DFT results

Mg3Ir2Cu (space group Cmmm) was studied in PET-MAD-S 1.6 (machine-learned potential) (remark: without LO-TO splitting), where its maximum zone-center phonon frequency (no LO-TO splitting) equals 360 cm⁻¹.
monoclinic Sc6GeS5 (010) (space group C2/m, no. 12) (16.5 Å film) was studied in DFT-HSE06, where its calculated band-gap energy equals 0.00 eV.
tetragonal ordered Zr0.5Ti0.5SiTe (space group P4mm, no. 99) was studied in DFT (LDA), where its density of states within about 0.4 eV of the Fermi energy equals 0.284 states/eV per atom.
Within DFT-PBEsol, orthorhombic TaAsTe (space group Immm, no. 71) is found to have a lowest Γ-point phonon frequency excluding acoustic modes (imaginary reported as negative) of 71.84 cm⁻¹.